DFT results

Formula & Space group & Method & Result \\
\hline
GaZn$_{15}$Mg$_{7}$KN$_{16}$ & P3m1 & r²SCANh & calculated density 5.43 g/cm^3; energy relative to competing phases 88 meV atom⁻¹ \\
In$_{2}$Sr$_{2}$S$_{3}$ & I2$_{1}$3 & r²SCAN+rVV10 & shear modulus G 16 GPa; modulus of elasticity 42 GPa \\